First-principles data

A (001) slab of molybdenum tetraphosphide (MoP<sub>4</sub>) (space group C2/c) (t<sub>film</sub> = 10.8 Å) was studied in LDA (remark: doubtful: it includes the strain energy of another functional's geometry), where its surface energy equals 1.27 J/m2.